Calculated properties

crystal	symmetry	system	functional	theoretical minimum direct band gap [eV]	lab value
NaLi2AcBi2	P-3m1	-	SCAN	0.969	-
Sc4C3	I-43d	-	r²SCAN-L	0.506	-
chalcopyrite CuAlSe2	I-42d	-	r²SCAN0	3.265	band gap 2.7 eV
Ag4Hg2Sn2SeS3Te4	Cm	-	hybrid DFT (HSE06)	0.297	-
Sr3Ca3HfO8	C2/m	-	B1WC	5.337	-
Al2GaTe3	C2/m	-	r²SCAN+D3(BJ)	1.688	-
K2CdSnI6	R3	+1% biaxial strain in the (0001) plane	DFT (LDA)	1.549	-
Ga5Al3AsSb7	Pmm2	-	DFT (LDA)	0.388	-